Simulation summary

The reaction Hf* + 4 F* + 3 Si(CH3)3(OCH3)(g) → Hf vacancy + HfF(OCH3)3(g) + 3 SiF(CH3)3(g) at a top Hf atom (originally bonded to 5 F and 1 O) on amorphous HfO2 with 6.7 F per nm² (1.19 nm² cell) was studied in rev-vdW-DF2//r2SCAN+rVV10 (remark: r2SCAN+rVV10 missed its lab check on which materials etch; one patch of a glass that a learned potential made; the surface is metastable, as it has a lower form), where its overall reaction energy per removed atom equals 3.13 eV.

Within RPBE on r2SCAN geometries, W migration by the vacancy mechanism in Mo2C in Pbcn (on Mo's site, paired with a vacancy of Mo, axes a < c < b, rich limits set by the pure elements or spontaneous vacancies, ignoring other compounds) (remark: the same calculation in r2SCAN missed its lab check; diffusion in real samples may be far faster) is found to have an activation energy of diffusion with equilibrium vacancies, Mo-rich of 5.08 eV and an activation energy of diffusion with equilibrium vacancies, C-rich of 4.81 eV.

N on O's site next to Si on Ga's site in InGaZnO4 in P2/m (Ga and Zn ordered in rows, charge 0, C1 symmetry, local vibrational mode: the highest of 4, shared by the defect's N and Si) was studied in PBEsol at r2SCAN's lattice (remark: its lab check passed, but had no case like this), where its vibrational frequency in the harmonic approximation equals 886 cm⁻¹.

An O atom (bonded to 4 In; 3.27 Å from the defect) at an O vacancy (charge +2; the missing O was bonded to 3 In; nearest metals In at 2.5 Å, In at 2.7 Å, In at 2.8 Å, In at 2.9 Å and In at 3.6 Å) in am-In2O3 was studied in r²SCAN (remark: not checked against measurements; a learned potential made the glass; without the cell's charged background, about 0.2 eV higher per unit of positive charge; with the core hole its sign may differ), where its ΔEB(O 1s, initial state) with respect to the pristine-film O average equals 0.30 eV and its O 1s binding energy shift without final-state effects, relative to the same atom in the absence of the defect equals 0.09 eV.

A Si atom (bonded to 3 O at 1.63 to 1.66 Å and 1 Si at 2.42 Å; 1.4 Å from the defect's centre; 2.5 Å into the amorphous SiO2 from the interface) at an O vacancy (charge 0; 3.1 Å into the amorphous SiO2 from the interface) in a stack of SiO2/Si(001) interface was studied in HSE06 ΔSCF (remark: atoms' shifts narrowly missed their lab check; one small model of the interface; the frozen core made Si's shifts 12% too large in test molecules), where its defect-induced shift in the Si 2p binding energy of the same atom equals -0.62 eV.

Within B2GP-PLYP-D3(BJ)//ωB97X-D3(BJ), the gas-phase dissociative ionization e⁻ + TiCl3(NHtBu) → TiCl2(NHtBu) + Cl⁺ + 2 e⁻ (remark: not checked against measurements) is found to have a thermochemical threshold at 0 K of 17.18 eV.

Ta(NtBu)(NEt2)3 adsorbed on bare Cu(111) (not dissociated, surface concentration 0.67E14 cm-2) was studied in r2SCAN+rVV10, where its net Bader charge of the adsorbate equals -0.01 e and its change in work function on adsorption (ΔΦ) equals -0.99 eV.

The reaction Si-O + HBr → Si-Br + H-O of one molecule with one Si-O bond in SiO2 in non-crystalline form (local geometry of one site selected for a low transition state: Si–O 1.63 Å, Si–O–Si 122°, 4 O nearest neighbours at the attacked Si, 2 Si at the leaving O) was studied in r2SCAN on r2SCAN+rVV10 geometries (remark: barely checked against measurements; a learned potential made the glass; probably about 0.2 eV too low, to judge by coupled cluster on molecules), where its TS energy (relative to the isolated molecule and bare glass) equals 1.02 eV and its activation energy relative to the molecule's lowest-energy state next to the bond equals 1.24 eV.

Within harmonic transition-state theory on optB88-vdW//rev-vdW-DF2, the reaction Co(CH3CH(CH3)NCHCHNC(CH3)CH3)* → Co* + CH3CH(CH3)NCHCHNC(CH3)CH3* on Al/Co-terminated CoAl(110) (remark: the same calculation in rev-vdW-DF2 missed its lab check on barriers; the program warned about an electronic state; the saddle has no imaginary mode on a rigid slab) is found to have a log10(k_rev/s⁻¹) at 300 °C, per site at unit coverages of 2.7.

Within r2SCAN on HSE06 geometries, interstitial C next to interstitial C in C in Fd-3m (charge +1, spin 1/2, about C2h symmetry, nucleus: C with 4 C at 1.48 to 1.55 Å, 2.43 Å from the atom with the most spin, mean of 4 alike) is found to have a Voronoi spin population of the atom of 0.009 electrons.

the aqueous cleavage of the Ge-H bond of GeF3-H by F⁻ (3 further explicit waters, etchant at 1 mol/L, associative path) was studied in ωB97M-V/SMD//B3LYP-D4 (remark: this method missed its lab check; no saddle was found, so a constrained structure stands in for it), where its electronic energy of the first transition structure (Ge–O formation accompanied by H transfer) measured from the reactants at infinite separation equals -9.8 kJ/mol.

The reaction H* + H* → H2(g) (recombinative desorption) at two neighbouring rebonded atoms at a step's foot (Ge-H and Ge-H) on hydrogen-terminated Si(001)-2×1 surface with SB steps in the rebonded configuration (surface cell area 4.73 nm²) was studied in RPBE//r2SCAN+rVV10 (remark: r2SCAN+rVV10 missed its lab check on barriers), where its reaction barrier equals 1.36 eV, its reverse reaction barrier relative to the adsorbed product state equals -0.01 eV and its ΔE‡_overall, largest rise from any state to a subsequent one, desorption step included equals 1.37 eV.

Within PBEsol on r2SCAN+rVV10 geometries, rutile-type TiO2 ((100) film clamped to the lattice of SnO2, space group Pnn2, the ideal rutile cell's axes) (remark: this method missed its lab check) is found to have an optical dielectric constant along the a axis of 6.72, a clamped-ion permittivity along the b axis of 7.47 and an ε∞ (E ∥ c) of 6.96.

Within PBEsol, F-doped Σ3 (112)[1-10] symmetric tilt grain boundary in bcc Mo (one impurity atom per 0.73 nm²) (remark: the same calculation in r2SCAN missed its lab check) is found to have an E_seg at the most favorable segregation site, relative to a substitutional site in bulk Mo (negative if bound) of -0.82 eV.

An O atom (bonded to 2 Si at 1.62 to 1.63 Å with an angle of 135°; 6.1 Å into the amorphous SiO2 from the interface) in a stack of a-Al2O3 on a-SiO2 was studied in r2SCAN ΔSCF on HSE06 geometries (remark: atoms' shifts narrowly missed their lab check; one small model of the interface; includes this model's interface dipole), where its O 1s core-level shift with respect to the mean binding energy in the a-Al2O3 interior equals 0.69 eV.

Within transition-state theory with Eckart tunneling on r2SCAN-D4//ωB97X-D3(BJ), the gas-phase reaction WF6 + Si(OH)(CH3)(OSiH3)2 → W(OSi(CH3)(OSiH3)2)F5 + HF (second reactant: a molecular model of a silanol beside a methyl; surface modeled: a low-k organosilicate) (remark: not checked against measurements) is found to have a log10 k at 100 °C (high-pressure limit, k in cm³ molecule⁻¹ s⁻¹) of -22.2, a log10 k at 200 °C (high-pressure limit, k in cm³ molecule⁻¹ s⁻¹) of -20.9, a log10 k at 300 °C (high-pressure limit, k in cm³ molecule⁻¹ s⁻¹) of -20.1 and a log10 k at 400 °C (high-pressure limit, k in cm³ molecule⁻¹ s⁻¹) of -19.5.